r2SCAN meta-GGA gives tetragonal Co$_3$CuAl$_4$(001) surface (P4/mmm) a surface energy of 1.8 J/m2.